Within MS-B86bl, LaRu2SiAs in I4mm (-0.5% biaxial strain in the (001) plane) is found to have a density of electronic states g(E) within roughly 0.2 eV on either side of the Fermi level of 0.436 states/eV per atom, an E_strained − E_unstrained of 1.093 meV/atom and an average in-plane stress (tensile positive) of -1.446 GPa.
ordered InP0.25Sb0.75 in R3m was studied in rSCAN, where its density of electronic states g(E) within roughly 0.2 eV on either side of the Fermi level equals 0.039 states/eV per atom.
NbPt2 in Immm (-1.6% biaxial strain in the (001) plane) was studied in PBEsol, where its density of electronic states g(E) within roughly 0.2 eV on either side of the Fermi level equals 0.493 states/eV per atom, its Fermi velocity averaged over the Fermi surface equals 6.598 10⁵ m/s, its E_strained − E_unstrained equals 13.30 meV/atom and its average in-plane stress (tensile positive) equals -8.800 GPa.
Within r2SCAN, TaW2MoN4 in Amm2 is found to have a density of electronic states g(E) within roughly 0.2 eV on either side of the Fermi level of 0.416 states/eV per atom.
ordered GaP0.75As0.25 in R-3m (on the lattice of In4P3As) was studied in r2SCAN, where its density of electronic states g(E) within roughly 0.2 eV on either side of the Fermi level equals 0.479 states/eV per atom.
Within PBEsol, MnRuP4 in P2/m is found to have a density of electronic states g(E) within roughly 0.2 eV on either side of the Fermi level of 0.426 states/eV per atom, a spin polarisation near the Fermi level of -64.48 %, a Hill-averaged shear modulus GH of 129.7 GPa, a Young's modulus (Voigt–Reuss–Hill average) of 315.0 GPa, a highest spin magnetic moment among all atomic sites of 0.917 μ_B and a Poisson's ratio from the Hill-averaged bulk and shear moduli of 0.215.
MoRuNi2 in I4/mmm was studied in HSE06, where its density of electronic states g(E) within roughly 0.2 eV on either side of the Fermi level equals 0.844 states/eV per atom and its Fermi velocity averaged over the Fermi surface equals 3.896 10⁵ m/s.
TaRh2Zn in I4/mmm was studied in r²SCAN+D3(BJ)+SOC, where its density of electronic states g(E) within roughly 0.2 eV on either side of the Fermi level equals 0.295 states/eV per atom and its Fermi velocity averaged over the Fermi surface equals 6.605 10⁵ m/s.
orthorhombic ruthenium diboride (-0.5% biaxial strain in the (100) plane) was studied in vdW-DF-cx, where its density of electronic states g(E) within roughly 0.2 eV on either side of the Fermi level equals 0.222 states/eV per atom, its E_strained − E_unstrained equals 1.004 meV/atom and its average in-plane stress (tensile positive) equals -3.327 GPa.
WVS2Se2 in P3m1 was studied in r2SCAN, where its density of electronic states g(E) within roughly 0.2 eV on either side of the Fermi level equals 0.149 states/eV per atom, its spin polarisation near the Fermi level equals -64.22 % and its highest spin magnetic moment among all atomic sites equals 0.980 μ_B.
LaSc4 in I4/mmm (+1.2% uniaxial strain along [001]) was studied in AM05, where its density of electronic states g(E) within roughly 0.2 eV on either side of the Fermi level equals 1.867 states/eV per atom.
Within LDA, Ta2Ru in P-3m1 is found to have a density of electronic states g(E) within roughly 0.2 eV on either side of the Fermi level of 0.410 states/eV per atom.
Within r²SCAN+D3(BJ), zinc(II) selenide (ZnSe) in Fm-3m is found to have a density of electronic states g(E) within roughly 0.2 eV on either side of the Fermi level of 0.264 states/eV per atom, a Fermi velocity averaged over the Fermi surface of 4.315 10⁵ m/s and a ΔE relative to the WZ phase of 291.5 meV/atom.
Within r²SCAN+D3(BJ), Li6InSn in P-6m2 is found to have a density of electronic states g(E) within roughly 0.2 eV on either side of the Fermi level of 0.375 states/eV per atom.
In2PtAg in P4/mmm was studied in LDA (VWN), where its density of electronic states g(E) within roughly 0.2 eV on either side of the Fermi level equals 0.292 states/eV per atom.
HfTi2AlB in P4/mmm was studied in LDA, where its density of electronic states g(E) within roughly 0.2 eV on either side of the Fermi level equals 0.579 states/eV per atom.
Within TM, In3TeIS in P3m1 (on the lattice of In3TeSeS) (remark: doubtful) is found to have a density of electronic states g(E) within roughly 0.2 eV on either side of the Fermi level of 0.403 states/eV per atom.
LaPdMnGe2 in I-4m2 (+2% biaxial strain in the (110) plane) was studied in WC, where its density of electronic states g(E) within roughly 0.2 eV on either side of the Fermi level equals 0.479 states/eV per atom, its spin polarisation near the Fermi level equals -0.98 % and its highest spin magnetic moment among all atomic sites equals 3.527 μ_B.
Ca3IrC4 in C2/m was studied in optB88-vdW, where its density of electronic states g(E) within roughly 0.2 eV on either side of the Fermi level equals 0.252 states/eV per atom.
2H-elemental silver (+0.75% shear strain between [11-20] and [0001]) was studied in r2SCAN, where its density of electronic states g(E) within roughly 0.2 eV on either side of the Fermi level equals 0.267 states/eV per atom, its Fermi velocity averaged over the Fermi surface equals 14.26 10⁵ m/s, its E_strained − E_unstrained equals 0.033 meV/atom and its shear stress component equals 0.136 GPa.
CrSnO2 in P63/mmc (+1.5% biaxial strain in the (11-20) plane, other dimensions held) was studied in TASK, where its density of electronic states g(E) within roughly 0.2 eV on either side of the Fermi level equals 0.097 states/eV per atom, its spin polarisation near the Fermi level equals 7.27 % and its highest spin magnetic moment among all atomic sites equals 3.164 μ_B.
HfAuZn4 in P6/mmm was studied in LDA, where its density of electronic states g(E) within roughly 0.2 eV on either side of the Fermi level equals 0.351 states/eV per atom.
CV2 in P-3m1 (+3% uniaxial strain along [0001]) was studied in r2SCAN, where its density of electronic states g(E) within roughly 0.2 eV on either side of the Fermi level equals 0.381 states/eV per atom, its E_strained − E_unstrained equals 12.56 meV/atom and its uniaxial tensile stress (negative in compression) equals 12.29 GPa.
rock-salt ScSe in Fm-3m (-1% biaxial strain in the (001) plane) was studied in MS1, where its density of electronic states g(E) within roughly 0.2 eV on either side of the Fermi level equals 0.578 states/eV per atom, its Fermi velocity averaged over the Fermi surface equals 6.911 10⁵ m/s, its E_strained − E_unstrained equals 3.955 meV/atom and its average in-plane stress (tensile positive) equals -2.442 GPa.